DFT results

PBEsol ΔSCF on r2SCAN+rVV10 geometries run on pristine monoclinic HfO2(-111), Cl atom (bonded to 2 Hf of the surface) of reacted PCl3 (split into Cl2P (on Hf and O) and Cl (on Hf)), surface concentration Γ = 0.76 nm⁻² (remark: not checked against measurements; other products may be lower) finished: core-level Cl 2p3/2 binding-energy shift (relative to Cl bonded to P in gaseous PCl3) = -2.80 eV